Computed values

Task: estimate the GGA-PBEsol result for CrVAsP (P3m1) (at 1.5 GPa).
Answer: theoretical energy gap 0.00 eV